When the reaction MoO2(acac)2(g) + 7/4 CO(g) → Mo(s) + 7/4 CH3CHCHC(CH3)O(g) + 3 CO2(g) (acac: acetylacetonate) is calculated with ωB97M(2) with measured sublimation enthalpies (remark: the same calculation in ωB97M-V missed its lab check), the reaction enthalpy at 298 K is 0.09 eV. When the reaction Ru(Me-amd)2(CO)2(g) + SiH4(g) → Ru(s) + SiH3N(C(CH3)(NCH3))(CH3)(g) + CH3NHCHCH2(g) + CH2NH(g) + 2 CO(g) (Me-amd: N,N'-dimethylacetamidinate) is calculated with ωB97M-V with measured sublimation enthalpies (remark: this method missed its lab check), the reaction enthalpy at 298 K is 1.19 eV. We ran ωB97M(2) with measured sublimation enthalpies on the reaction Rh(CH2CHCH2)(CO)2(g) + 5/2 HCHO(g) → Rh(s) + CH3CHCH2(g) + 9/2 CO(g) + 2 H2(g) (remark: the same calculation in ωB97M-V missed its lab check) and found that its reaction enthalpy at 298 K is 0.17 eV. We ran CCSD(T) with measured sublimation enthalpies on the reaction Ir(Me-amd)(CO)2(g) + 1/4 O2(g) → Ir(s) + CH3NC(CH3)NCH2(g) + 2 CO(g) + 1/2 H2O(g) (Me-amd: N,N'-dimethylacetamidinate) and found that its reaction enthalpy at 298 K is 0.73 eV. When the reaction MoCl5(g) + 13/12 Si3H8(g) → MoSi2(s) + 5/4 SiCl4(g) + 13/3 H2(g) is calculated with ωB97M-V with measured sublimation enthalpies and rev-vdW-DF2's formation energy of the solid (remark: this method missed its lab check), the reaction enthalpy at 298 K is -7.20 eV. When the overall reaction TiBr4(g) + (4/3) Si3H8(g) = TiSi2(s) + 2 SiBr2(g) + (16/3) H2(g) is calculated with ωB97M-V with measured sublimation enthalpies and rev-vdW-DF2's formation energy of the solid (remark: this method missed its lab check), the reaction enthalpy at 298 K is 1.01 eV. When the reaction Ni(iPr-amd)2(g) + 4 SiH3Cl(g) → NiSi2(s) + 2 CH3CH(CH3)NCCH2(g) + 2 SiCl2(g) + 2 CH3CN(g) + C2H2(g) + 10 H2(g) (iPr-amd: N,N'-diisopropylacetamidinate) is calculated with ωB97M(2) with measured sublimation enthalpies and rev-vdW-DF2's formation energy of the solid (remark: the same calculation in ωB97M-V missed its lab check), the reaction enthalpy at 298 K is 9.25 eV. When the reaction 3 Al(CH3CH(CH2)CH3)3(g) + Ti(C6H6)2(g) → Al3Ti(s) + 2 C6H6(g) + 9 CH3C(CH2)CH3(g) + 9/2 H2(g) is calculated with ωB97M-V with measured sublimation enthalpies and rev-vdW-DF2's formation energy of the solid (remark: this method missed its lab check), the reaction enthalpy at 298 K is 3.87 eV. We ran ωB97M(2) with measured sublimation enthalpies and rev-vdW-DF2's formation energy of the solid on the net ALD reaction TaI5(g) + 13/2 SiH3Cl(g) → TaSi2(s) + 13/2 H2(g) + 13/4 SiH2Cl2(g) + 5/4 SiI4(g) (remark: the same calculation in ωB97M-V missed its lab check) and found that its reaction enthalpy at 298 K is -1.95 eV. When the reaction Co(CH2CHCH2)(CO)3(g) + 4 SiH3Cl(g) → CoSi2(s) + CH3CHCH2(g) + 2 SiCl2(g) + 3 CO(g) + 11/2 H2(g) is calculated with ωB97M-V with measured sublimation enthalpies and rev-vdW-DF2's formation energy of the solid (remark: this method missed its lab check), the reaction enthalpy at 298 K is 0.61 eV.